Calculated properties

According to rev-vdW-DF2, the reaction CH3* → CH2* + H* on Co/Si-terminated CoSi(100) precovered with 6.8 CH3 per nm² (1.17 nm² cell) has a C-H distance in the transition state (breaking bond) of 1.79 Å, a magnitude of the transition state's imaginary frequency (rigid slab) of 408 cm-1, a net Bader charge on the adsorbate in the transition state of -0.89 e and a zero-point correction to the forward barrier of -0.10 eV.
At the rev-vdW-DF2 with HSE06 band edges level, As on Se's site in rock-salt PbSe (Fm-3m) (with the pure elements as reservoirs) (remark: not checked against measurements) shows a formation energy with Fermi level in mid gap of 1.21 eV and a most stable charge with Fermi level in mid gap of -1 e.
According to r2SCAN on HSE06 geometries, the Ta_Ti defect in rutile (TiO2) (charge 0, spin 1/2, about C2v symmetry, nucleus: Ti with 6 O at 1.86 to 2.03 Å, 2.86 Å from the atom with the most spin, the higher in isotropic coupling's size of 2 such) (remark: the defect's images may have set the spin's place) has a net spin on the atom (in its Voronoi cell) of 0.104 electrons.
At the HISS level, the Al_Si–O_i center in Si (total magnetic moment 1 μB for q = 0 and 0 μB for q = -1) (remark: one charge is never the lowest (negative U); from an extrapolated curve; such barriers missed their lab check, and real ones can be far lower) shows a classical capture barrier from the configuration-coordinate curves (electron capture at charge 0) of 0.42 eV, a Marcus capture barrier (electron capture at charge 0) of 0.49 eV, a classical capture barrier from the configuration-coordinate curves (hole capture at charge -1) of 0.01 eV and a Marcus capture barrier (hole capture at charge -1) of 0.00 eV.
At the B3LYP-D4/C-PCM level, first intermediate, Si-N hydrolysis of SiF3-NHSiH3 (silicon nitride cluster) by H₂O, aq. (4 further explicit waters, in pure water, associative path; at this point: adduct) shows a Si-N distance (bond to the leaving group) of 1.723 Å, a Si-O distance (new bond) of 1.741 Å and an angle between the new bond and the bond to the leaving group of 122 degrees.
According to r2SCAN+rVV10, a surface N atom (bonded to 5 Ti, and to Si of the adsorbate; 0.2 Å above the adsorbate-free surface's top heavy atom) beside the adsorbed product of the step SiH2(NEt2)2 → SiH2(NEt2)* + NEt2* on clean (100)-oriented TiN surface (θ = 0.86 nm⁻²) (remark: the program warned about the relaxation's electronic state; the product may have lower forms) has a shortest bond length N-Ti of 2.23 Å, a longest bond length N-Ti of 2.28 Å and a bond length N-Si (to the adsorbate) of 1.70 Å.
According to r²SCAN, W at the coincidence interface of Rh(111) with bcc Ta(110) (0.75 nm² of interface per solute atom, supercell with 6:5 surface cells, rotation angle 19.5°, in-plane strains in Ta of -0.4% and -2.4%) (remark: not checked against measurements; an idealized interface, with no sites tried inside the Ta; the host has moments that may be an artifact; the conductor would break within itself first) has a free-surface segregation energy from a substitutional site in bulk Rh (negative if bound) (solute on the Rh fracture surface) of -0.40 eV.
According to rev-vdW-DF2, inward diffusion of B at the Si-terminated NbSi2(10-12) surface (1.0 B atoms/nm², from its most stable site on the surface to that up to 2.15 Å deep) (remark: not checked against measurements; the highest saddle may be that of a move along the surface) has a zero-point correction to the barrier of -0.04 eV and a rate prefactor (300 °C) of 8.7e+12 s⁻¹.
At the HSE06 level, an O vacancy with added S near the interface of HfO2 on Si(001) (0.3 Å into the amorphous HfO2 from interface 1, the upper (001) face of Si against HfO2) (remark: one site in one model; a metastable level; includes a wider rearrangement of the stack; this method missed its lab check) shows a transition level above valence band of Si (+2/+1) of 1.12 eV.
According to harmonic transition-state theory on optB88-vdW//rev-vdW-DF2, the elementary step NH3(ads) + I(ads) → NH2(ads) + HI(ads) on D023-ZrAl3(110) (Al termination) (remark: the same calculation in rev-vdW-DF2 missed its lab check on barriers) has a log10 of the forward rate constant in s⁻¹ (200 °C, per site at unit coverages) of -6.4, a log10 of the forward rate constant in s⁻¹ (300 °C, per site at unit coverages) of -3.2, a log10 of the forward rate constant in s⁻¹ (400 °C, per site at unit coverages) of -0.9 and a log10 of the backward rate constant in s⁻¹ (300 °C, per site at unit coverages) of 4.7.
At the r2SCAN+rVV10 level, (Ge, Ce) co-doped monoclinic Hf0.5Zr0.5O2 (P21/c) with 6.25% Ge and 6.25% Ce on the cation sites (fully relaxed Hf14Zr14Ge2Ce2O64 supercell, one special quasi-random structure) shows a mean Born effective charge of Ge of 4.36 e, a mean Born effective charge of Hf of 5.19 e, a mean Born effective charge of Zr of 5.28 e, a mean Born effective charge of Ce of 5.49 e and a mean Born effective charge of O of -2.60 e.
At the HSE06 level, Pca2₁ HfO2 with Ca on 3.12% and Ta on 6.25% of the cation sites (fully relaxed Hf29Ta2CaO64 supercell, one special quasi-random structure) (remark: not checked against measurements) shows a calculated band gap (counting any defect levels) of 5.4 eV.
At the r2SCAN ΔSCF on HSE06 geometries level, a Ge atom (bonded to 2 Si at 2.40 Å and 1 Ge at 2.58 Å; 2.1 Å from the defect's centre; 2.1 Å into the Si0.5Ge0.5 from the interface) at a Ge vacancy (charge 0; 0.7 Å into the Si0.5Ge0.5 from the interface) in a stack of coherent Si0.5Ge0.5/Si(001) heterostructure with Si0.5Ge0.5 strained to the substrate (remark: atoms' shifts narrowly missed their lab check; one small model of the interface; includes a wider rearrangement of the stack; atoms move off their sites) shows a core-level Ge 2p binding-energy shift (relative to the same atom without the defect) of -0.16 eV.
According to PBEsol ΔSCF on r2SCAN+rVV10 geometries, a W atom (in F5W; bonded to 5 F, and to O of the surface) of the adsorbed product of the step O-H* + WF6 → O-WF5* + HF on SnO2(110) (rutile), hydroxylated, with 4.7 terminal OH/nm² and 4.7 bridging OH/nm² (θ = 0.78 nm⁻²) (remark: its lab check passed, but had no case like this; its calibration, in a metal, may not carry over; the product may have lower forms; less sure, as electrons probably drifted into a level that the hole pulls down; functionals disagree widely; less sure for a transition metal in a compound) has a core-level W 4f7/2 binding energy (from the vacuum level of the adsorbate-free surface, calibrated to one measured line) of 41.88 eV.
According to LAK with a full core hole on r2SCAN geometries, an O atom (of a hydroxyl; neighbours Ga at 1.86 Å (which has 4 O), Zn at 2.02 Å (5 O); H at 0.969 Å; 0.97 Å from the defect) at interstitial H (charge +1; as a hydroxyl; nearest metals Ga at 2.3 Å, Zn at 2.5 Å, Ga at 2.5 Å, Ga at 2.5 Å and Zn at 2.8 Å) in amorphous In-Ga-Zn oxide (In:Ga:Zn = 1:4:1) (remark: such values missed their lab check; a learned potential made the glass) has a shift of the onset of the O K-edge absorption (relative to the same atom without the defect) of 1.69 eV and a shift of the centroid of the O K-edge absorption (relative to the same atom without the defect) of 0.48 eV.
At the G0W0@ωB97X-D3(BJ)//ωB97X-D3(BJ) level, gaseous Pd(O2CH)2 (name: bis(formato)palladium) (remark: not checked against measurements) shows a binding energy of occupied level 7 (counted from the highest, with levels of like energy grouped) of 12.4 eV, a binding energy of occupied level 8 (counted from the highest, with levels of like energy grouped) of 12.8 eV, a binding energy of occupied level 9 (counted from the highest, with levels of like energy grouped) of 13.2 eV, a binding energy of occupied level 10 (counted from the highest, with levels of like energy grouped) of 13.9 eV, a binding energy of occupied level 11 (counted from the highest, with levels of like energy grouped) of 15.9 eV and a binding energy of occupied level 12 (counted from the highest, with levels of like energy grouped) of 16.2 eV.
At the r2SCAN+rVV10 level, the reaction Sc-O + HF → Sc-F + H-O of one molecule with one Sc-O bond in Sc2O3 (amorphous) (at one 2.11 Å bond picked for a low product, with the attacked Sc bonded to 6 O, and the leaving O to 4 Sc at angles of 101°, 104° and 113° to the bond, in the product) (remark: a learned potential made the glass; other bonds change too; the molecule falls apart with no barrier; the attacked bond doesn't fully break) shows a Bader charge of the attacked Sc of 2.11 e, a Bader charge of the leaving O of -1.40 e, a Bader charge of the molecule's F of -0.82 e and a Bader charge of the transferred H of 0.62 e.
According to r²SCAN, the As_i defect in WO3 (P2_1/c) has a Bader charge of the As atom (defect charge +5) of 2.81 e.
According to PBEsol ΔSCF on r2SCAN+rVV10 geometries, a C atom (bonded to 2 H and 2 C) of intact adsorbed CpH on Ru(0001), with a quarter layer of O in hcp hollows (2×2) (coverage 0.99 per nm²) (remark: its lab check passed, but had no case like this; a bond of the surface opens) has a core-level C 1s binding energy (from the Fermi level, calibrated to one measured line) of 284.32 eV.
According to HSE06, the Pb_Al defect in ordered AlSb0.125As0.875 (F-43m) (ordered alloy, 16e site, CN = 4 (As), mean bond 2.48 Å) (remark: spin-orbit coupling matters here, and is left out; a charge may not be stable; this method missed its lab check) has a transition level above valence band (0/-1) of 1.63 eV and a transition level below conduction band (0/-1) of 0.04 eV.
According to transition-state theory with Eckart tunneling on PW6B95-D3(BJ)//ωB97X-D3(BJ), the gas-phase proton-transfer reaction W(CH3O)2Br3 + CH3OH → W(CH3O)3Br2 + HBr (remark: the same calculation in ωB97M-V missed its lab check on rates; overstated, as the saddle lies below the reactants; strong spin-orbit coupling is left out) has a log10 of the rate constant in cm³ molecule⁻¹ s⁻¹ (100 °C, high-pressure limit) of -15.0, a log10 of the rate constant in cm³ molecule⁻¹ s⁻¹ (200 °C, high-pressure limit) of -14.9, a log10 of the rate constant in cm³ molecule⁻¹ s⁻¹ (300 °C, high-pressure limit) of -14.8 and a log10 of the rate constant in cm³ molecule⁻¹ s⁻¹ (400 °C, high-pressure limit) of -14.8.
According to DD-r2SCAN, the H_i defect in Cu2O (Pn-3m) (μ_tot(q = 0) = 1 μB, μ_tot(q = -1) = 0 μB, q = 0 in a metastable atomic configuration) (remark: from an extrapolated curve; such values missed their lab check) has a relaxation energy (charge 0, from the geometry of charge -1) of 0.33 eV.
At the rev-vdW-DF2 level, the reaction SiHOC(CH3)(CHC(CH3)(O))* → acac* + SiH* on Sc/Si-terminated ScSi(010) (axes c < a < b) (acac: acetylacetonate) (remark: this method missed its lab check) shows an activation barrier from the adsorbed reactant of 0.37 eV.
At the level of a mean-field microkinetic model on r2SCAN+rVV10//rev-vdW-DF2 (worse than guessing on published processes), thermal ALD of Rh on Rh(100) from Rh(C2H4)2Cp, then H2 (doses: 10 Pa for 2 s then 100 Pa for 10 s, with 5 s purges) (remark: this model missed its lab check; the precursor already loosens a ligand as it lands; the model has no sink for the precursor's carbon, so any that stays limits growth; no growth of Rh; that may be false, as this functional puts deposition too far uphill) shows a net Rh growth per cycle (100 °C) of 0.019 atoms/nm².